At the RPBE//r2SCAN+rVV10 level, the reaction O-H* + SiMe3(NMe2) + H2O → O-SiMe3* + HNMe2 + H2O (first ligand exchange) on hydroxylated (101) surface of α-cristobalite SiO₂, 4.9 OH nm⁻², all single silanols (cell cross-section 1.63 nm² parallel to the surface) (remark: not checked against measurements) shows an adsorption energy of both molecules together, before reaction, negative if bound of -0.36 eV, an E_rxn (separated products vs. separated reactants) of -0.62 eV, an E_rxn with the gaseous product still adsorbed, relative to the separated reactants of -0.59 eV and an overall ΔE for desorbing the two volatile by-products of -0.03 eV.